According to r2SCAN+U, neutral Va_Mn in ilmenite-type manganese titanate has a total magnetic moment difference (cell with one vacancy minus perfect cell) of 3 Bohr magnetons.
According to a fit to the RPA's screening (on r2SCAN's bands), ordered Mg0.25Zn0.75O (Cm, monoclinic) has a screening wave vector of 1.38 Å⁻¹.
According to the study of doping limits (r2SCAN, against HSE06's band edges), CuIn3Sb2Te2 (P-4m2) has an E_CBM − E_pin for n-type doping of -0.29 eV.
At the DFT (r2SCAN) level, SrMg8Ga4 intermetallic (I4/mmm, tetragonal) shows a density ρ of 3.36 g/cm^3, an energy above the convex hull of competing phases of 45 meV atom⁻¹, a cohesive energy of the solid of 2.25 eV/atom and a total DOS at the Fermi energy of 0.33 per eV per atom.
According to RPBE, the (010) surface of TiGaGe (Cmcm) (remark: on (010), next to Ti) has a RPBE dissociative adsorption energy of H2O (adjacent fragments) of -0.08 eV.
At the RPA, on RPBE's structures level, B2 NiGa(110) surface (Pm-3m, cubic) shows a RPA adsorption energy of H of -0.02 eV, a CO adsorption energy (RPA) of -0.61 eV and a ΔE_H* − ΔE_CO* at the RPA level of 0.58 eV.
At the r2SCANh level, neutral Va_Te in copper cadmium gallium telluride CuCd2GaTe4 (I-4, tetragonal) shows a total magnetic moment difference (cell with one vacancy minus perfect cell) of 0.00 Bohr magnetons.
According to DFT (r2SCAN), the (100) facet of VIr2Al8 intermetallic (Immm, orthorhombic) has a workfunction of 4.63 eV.
According to r2SCAN+rVV10, LaSc3Te6 (P21/m) has an enthalpy of formation of -1.53 eV/atom.
According to r2SCANh, MgZn31O16S16 (C2, monoclinic) has a computed band gap Eg of 2.49 eV.
According to DFT (r2SCAN), TiAuAl intermetallic (P6_3/mmc, hexagonal) has a bulk modulus K of 137 GPa.
Measurements on TiO2 (rutile, P42/mnm) find a mean surface energy of 2.2 J/m² (surface enthalpy). According to DFT (r2SCAN), columbite titanium dioxide(010) surface has a surface energy of 1.11 J/m².
At the DFT (r2SCAN) level, La3BeScS7 (P63) shows a CBM effective mass of 1.20 mₑ.
According to DFT (r2SCAN), VFeB (P-62m) has a formation energy E_f of the most favorable swap defect between two different elements of 1.42 eV.
According to DFT (r2SCAN), C15 Laves phase CeIr2(311) surface has a surface energy of 1.80 J/m².
At the DFT (r2SCAN) level, Pr2Sn3Bi (Amm2) shows an enthalpy of formation of -0.71 eV/atom.